First-principles data

Ca5Ga2Sb6 [Pbam], holes by r²SCAN + spin-orbit coupling (remark: The undoped crystal's own electrons and holes change the coefficient by 10 μV/K or more up to 10¹⁹ per cm³ at 300 K, up to 10²⁰ at 600 K and up to 10²⁰ at 900 K, and the second set's often at heavier doping and lower temperature too. Those values, of which some even have their sign reversed, hang on the gap, and on giving electrons and holes the same relaxation time. r2SCAN usually makes a gap too narrow. HSE06 gives these bands a gap of 0.30 eV) → Seebeck coefficient α for a doping density of 1e+18/cm³ at 600 K -20 μV K⁻¹, Seebeck coefficient α for a doping density of 1e+19/cm³ at 600 K 18 μV K⁻¹, Seebeck coefficient α for a doping density of 1e+20/cm³ at 600 K 150 μV K⁻¹, Seebeck coefficient α for a doping density of 1e+21/cm³ at 600 K 20 μV K⁻¹
tetragonal Ag₂TeF₆ [P4₂/mnm, no. 136], p-type conduction by r²SCAN + spin-orbit coupling → Seebeck coefficient α for a doping density of 1e+18/cm³ at 600 K 743 μV K⁻¹, Seebeck coefficient α for a doping density of 1e+19/cm³ at 600 K 545 μV K⁻¹, Seebeck coefficient α for a doping density of 1e+20/cm³ at 600 K 346 μV K⁻¹, Seebeck coefficient α for a doping density of 1e+21/cm³ at 600 K 146 μV K⁻¹